| formula | space group | case | method | remark | result |
|---|---|---|---|---|---|
| monoclinic Er3Co2Ge4 | C2/m, No. 12 | - | r²SCAN | 4f moments left out | maximum atomic magnetic moment μ_max 1.13 μB; μ_0M 0.00 T; magnitude of the spin polarisation P at the Fermi energy 0.00 %; E(lowest non-FM order) − E(FM) -15 meV per magnetic atom |
| monoclinic TiTaO3N | P2_1, No. 4 | (1 0 -2) surface plane | r²SCAN | - | surface energy γ 1.40 J m-2 |
| Ca3GaO | Pm-3m | - | r²SCAN | - | maximum atomic magnetic moment μ_max 0.22 μB; μ_0M 0.00 T; magnitude of the spin polarisation P at the Fermi energy 0.00 %; E(lowest non-FM order) − E(FM) -12 meV per magnetic atom |
| Fe2NiH | I4/mmm | - | r²SCAN | - | formation energy from the elements -0.01 eV per atom |